DFT results

Q: What does MACE-MPA-0 (machine-learned potential) give for TiZrPTe2 (space group R3m) (remark: doubtful: it includes the strain energy of another functional's geometry)?
A: The heat of formation is -1.02 eV per atom.

Q: What does PBE+rVV10L+U give for silicon replacing aluminum (site 2 of 4) in Al4Se3S (space group P3m1) (1 in every 16 substituted) (remark: doubtful)?
A: The M_tot per cell is 0.102 μ_B and the maximum spin magnetic moment on a single atom is 0.003 μ_B.

Q: What does MACE-MPA-0 (machine-learned potential) give for MgScGaO4 (space group R3m)?
A: The heat of formation is -2.83 eV per atom.

Q: What does r2SCAN give for the (010) surface of HfZrSi2 (space group Pmc21) (15.9 Å film)?
A: The electron work function is 3.90 eV.